Simulation summary

Task: estimate the r2SCAN+rVV10 result for a surface Al atom (bonded to 4 O, and to C of the adsorbate; 1.5 Å below the adsorbate-free surface's top heavy atom) beside reacted InMe3 (split into C2H6In (on O) and CH3 (on Al)) on OH-terminated amorphous Al2O3 (7.2 OH nm⁻²) (coverage = 0.90/nm2) (remark: one small patch, and a learned potential made the glass; the surface is metastable, as it has a lower form; other products may be lower).
Answer: shortest Al–O bond length 1.88 angstrom, largest bonded Al–O distance 1.98 angstrom and aluminum–carbon bond distance to the adsorbate 1.97 angstrom